Computed values

Task: estimate the vdW-DF-cx result for Mg2Cd4S3Se3 [Cm] (remark: doubtful: it includes the strain energy of another functional's geometry).
Answer: ΔEf -0.83 eV per atom

Q: What does hybrid DFT (HSE06) give for SrCa2Te2Se [C2/m]?
A: The calculated bandgap energy is 2.41 eV.